crystal	symmetry	case	functional	remark	work function φ [eV]	measured
NiCu6	-	(001) film, about 8 Å thick ({311} on the underlying cubic axes), with Ru for the outermost Cu	DFT (LDA)	doubtful	4.97	-
TiNbSi₄	Amm2	(010) surface plane, t_film = 7.0 Å	DFT-PBE	-	4.54	-
CoCu	P-6m2	(11-20) surface plane, t_film = 8.6 Å	DFT-PBEsol	-	4.57	-
austenite (elemental iron)	-	(001) surface plane, t_film = 5.2 Å	DFT-PBE	not the ground state	4.75	Fe (γ, Fm-3m): work function 4.31 eV (thermionic)
TiNbCu₂	P4mm	(110) surface plane, t_film = 6.6 Å	DFT-PBEsol	-	4.47	-
Zr₂Ti₂CrN₅	Immm	(010) surface plane, t_film = 6.5 Å	DFT-PBEsol	-	3.09	-
CuGaAl	-	(110) film, about 8 Å thick	DFT-PBEsol	-	4.73	-
ZrC	-	(001) film, about 9 Å thick, with Hf for the outermost Zr	DFT-PBE	-	4.00	-
SnCu	-	(10-10) surface slab, film thickness ~11 Å	DFT-PBE	-	4.31	-
zirconium diarsenide	Pnma	(001) surface plane, t_film = 18.2 Å	DFT-PBE	-	4.28	-
Sc₂PtZn	-	(110) surface slab, roughly 9 Å in thickness, outermost Sc sites occupied by Ta	DFT-PBE	-	4.02	-
B20 nickel monosilicide	P2₁3	(001) surface plane, t_film = 9.0 Å	WC	-	4.78	NiSi (Pnma): work function 4.82 eV